[scalar-relativistic Hartree-Fock] free pair of neutral tantalum and platinum atoms, lowest electronic state obtained, classical binary collision, repulsive part of the potential only, energy in the centre-of-mass frame (remark: not checked against measurements): elastic momentum-transfer cross section Q_m at 100 eV = 5.26 Å², elastic momentum-transfer cross section Q_m at 300 eV = 3.57 Å², elastic momentum-transfer cross section Q_m at 1000 eV = 2.17 Å², elastic momentum-transfer cross section Q_m at 3000 eV = 1.29 Å²
[LAK with a full core hole on r2SCAN geometries] underdense amorphous InGaZnO4 of density 4.75 g/cm³, O atom (neighbours Ga at 1.83 Å (which has 4 O), Zn at 2.00 Å (4 O), In at 2.08 Å (5 O)), quenched, defect-free, sample ID 1, 1 eV broadening applied, energy calibrant: measured ZnO peak (remark: not checked against measurements; a learned potential made the glass): X-ray absorption cross-section σ at O K-edge peak 1 of 3 = 1.05 Mb, peak absorption cross section at the oxygen K edge (2nd peak out of 3) = 0.57 Mb, σ_peak (O K-edge XAS, peak 3 of 3) = 0.41 Mb
[PBEsol on rescaled r2SCAN geometries (VASP)] C (space group Fd-3m, #227), Sb_C at the (111) intrinsic stacking fault, +1 charge state, referenced to the corresponding site in the bulk (remark: not checked against measurements): E_site at d = 0.3 Å from the fault center (hexagonal layer) = -0.756 eV, E_site at d = 1.8 Å from the fault center (hexagonal layer) = -0.381 eV
[DFT-r2SCAN] bcc Mo bicrystal with Cu at its Σ3 (110) twist boundary, 0.84 nm² per solute atom (remark: not checked against measurements): segregation energy to the free surface, referenced to a substitutional solute in bulk Mo, most favourable site on either fracture surface (negative favours segregation) = -0.86 eV
[rev-vdW-DF2] Mo/N-terminated β-Mo2N(001) with adsorbed CNH (remark: the program warned about an electronic state): Bader net charge Q_ads = -1.17 e, ΔΦ_ads at an area of 1.08 nm² per adsorbate = -0.19 eV, highest harmonic wavenumber of the adsorbate = 3339 cm⁻¹
[r2SCAN+rVV10] OH-terminated α-cristobalite SiO2(101) bearing 4.9 single Si–OH groups per square nanometer, C atom (in C4H13MoN2; bonded to 3 H and N; 1.8 Å above the adsorbate-free surface's top heavy atom; one of 2 alike) of the adsorbed product of the step O-Mo(NMe2)3* → O-MoH(NMe2)2* + MeN=CH2 (earlier: Mo(NMe2)4 binds at O-H and loses NMe2 as HNMe2), surface coverage 0.61 nm⁻² (remark: not fully relaxed in its magnetic state; the product may have lower forms): minimum bond distance r_min(C–H) = 1.09 Å, longest C-H bond distance = 1.10 Å, C–N bond length = 1.46 Å
[DFT-r2SCAN] Cu (space group Fm-3m, #225), C_i–P_Cu defect pair, supercell size: 108 sites: pair separation r(C–P) for the most stable structure identified = 1.75 Å
[r2SCAN+rVV10] a single Si adatom on Ru(0001) (remark: the program warned about an electronic state): hcp versus fcc hollow energy difference, hcp minus fcc = -0.300 eV
[ωB97M-V//ωB97X-D3(BJ)] gaseous CFCl, name: chlorofluoromethylene: C 2p weight in the excess-electron MO of the relaxed anion = 79 %, F 2p weight in the excess-electron MO of the relaxed anion = 10 %, Cl 3p weight in the excess-electron MO of the relaxed anion = 9 %, RMS radius of the excess-electron orbital in the relaxed anion = 1.4 Å
[LAK] Ni2Ta9S6 (space group P-62m, #189), r²SCAN geometry: ⟨v_F⟩ = 2.15 ×10⁵ m/s
[r2SCAN+rVV10] F2 on NH-covered TiN(111) (θ = 1 ML NH, next-layer N sites), coverage 1.08 per nm², reacted: split into 2 × F (on Ti), 1 F-F bond opened (remark: an idealized termination): shortest bond length between an F atom of the adsorbate and an Ti atom of the surface = 1.83 Å, shortest donor-H-to-acceptor distance in N-H···F hydrogen bonds from the surface = 2.20 Å
[HSE06 ΔSCF on r2SCAN+rVV10 geometries] β-Si3N4(0001) termination carrying 6.0 NH2 + 6.0 NH per nm², N atom (in C4H12NSi; bonded to 2 C and Si) of the adsorbed product of the step N-H* + SiH2(NEt2)2 → N-SiH2(NEt2)* + HNEt2, surface coverage 0.67 nm⁻² (remark: its lab check passed, but had no case like this; the product may have lower forms): N 1s core-electron binding energy (CEBE) from the adsorbate-free substrate's vacuum level on a scale anchored to one measured line = 402.55 eV, N 1s chemical shift referenced to the substrate's own N 1s line = 2.12 eV
[r2SCAN ΔSCF on r2SCAN+rVV10 geometries] bare RuAl(110), N atom (bonded to 2 H and C, and to Ru of the surface) of intact adsorbed tBuNH2, coverage 1.00 per nm² (remark: its lab check passed, but had no case like this): N 1s core-level binding energy relative to E_F (calibrated against one experimental peak) = 399.73 eV
[PBEsol on r2SCAN geometries] Os (space group P63/mmc, #194), glide on (10-11) with slip vector 1/3[-12-10] (remark: not checked against measurements): γ_us (normal relaxation only) = 2271 mJ/m²
[ωB97X-D3(BJ)] gaseous SiMe2(SH)⁺, singlet, cation of: dimethyl(sulfanyl)silicon: E_ZPE = 2.292 eV
[DFT-r2SCAN] amorphous In-Ga-Zn oxide (In:Ga:Zn = 3:1:1), O atom (bonded to 2 In and 1 Ga at 1.84 to 2.15 Å) (the higher in coupling of 2 such), defect-free, quenched sample 2 (remark: such values missed their lab check; a learned potential made the glass): ¹⁷O quadrupolar coupling constant C_Q = 4.17 MHz, EFG asymmetry parameter η = 0.75
[r2SCAN+rVV10] TiCl4 adsorbed on monolayer WSe2 (freestanding), molecularly adsorbed at 0.66 per nm²: energy cost of deforming the surface to its adsorbed geometry = 0.00 eV, energy cost of distorting the adsorbate from its free geometry to its adsorbed geometry = 0.00 eV, adsorbate-surface interaction energy relative to the deformed fragments = -0.42 eV, E_c^nl contribution to E_ads = -0.32 eV, ΔZPE of adsorption = 0.01 eV, highest harmonic vibrational frequency of the adsorbate = 500 cm⁻¹
[PBE0-D3(BJ)/SMD//B3LYP-D4 with no outer waters and a literature proton hydration energy] aqueous equilibrium HCl ⇌ Cl⁻ + H⁺ (remark: the same calculation in ωB97M-V/SMD missed its lab check; the method's mean absolute error on like measurements is 3.8 log units): ionisation constant pKa at 25 °C = 0.7
[rev-vdW-DF2] dissociation of adsorbed Ta(CH3)Cl into Ta(CH3)* and Cl* on Si-terminated TaSi2(10-12) (remark: this method puts whole depositions too far uphill): reaction energy relative to isolated adsorbed species, without coadsorbate interactions = 0.34 eV
[LAK on r2SCAN geometries] amorphous oxide of In and Ga in the atomic ratio 1:1, O atom (bonded to 3 In; 3.57 Å from the defect) at an O vacancy holding one H (charge -1; as H on metal; the missing O was bonded to 3 In; nearest metals In at 1.7 Å, In at 1.9 Å, In at 2.4 Å, Ga at 3.4 Å and In at 3.4 Å) (remark: such values missed their lab check; a learned potential made the glass; metals trap two of the electrons, and in HSE06 such forms are almost never as stable as charge +1): ¹⁷O quadrupolar coupling constant C_Q = 4.11 MHz
[HSE06 ΔSCF on r2SCAN+rVV10 geometries] a-Al2O3 with OH coverage of 7.2 nm⁻², F atom (bonded to Ta; one of 4 alike) of intact adsorbed TaF5, surface coverage 0.90 nm⁻² (remark: its lab check passed, but had no case like this; one small patch, and a learned potential made the glass; the surface is metastable, as it has a lower form; a bond of the surface opens): F 1s core-electron binding energy (CEBE) from the adsorbate-free substrate's vacuum level on a scale anchored to one measured line = 689.51 eV
[PBEsol (partly with r2SCAN force constants) + T-matrix and Boltzmann transport] diamond cubic Si (space group Fd-3m), interstitial C, charge +1, 1 unpaired electron, no free-carrier scattering (remark: the same calculation in r2SCAN missed its lab check on dopants that give free carriers; leaves out scattering by the defect's spin or reorientation; rough, as it's largely extrapolated to long waves; from a small supercell, whose images affect the defect strongly): κ_L at 300 K with 1 × 10²¹ defects/cm³ = 21.8 W/mK
[B2GP-PLYP-D3(BJ)//ωB97X-D3(BJ)] the gas-phase dissociative ionization e⁻ + P(SiH3)2 → P(SiH3)⁺ (rearranged) + SiH3 + 2 e⁻ (remark: not checked against measurements): thermochemical reaction threshold ΔE(0 K) = 10.86 eV
[DFT-HSE06] wurtzite-type AlN doped with zinc on 4.17% of the cation sites and oxygen on 4.17% of the anion sites, fully relaxed, single Al46Zn2N46O2 SQS (remark: the same calculation in r2SCAN+rVV10 missed its lab check): basal-plane high-frequency permittivity ε_∞,11, 3 ∥ c = 4.12, ion-clamped dielectric constant parallel to c = 4.30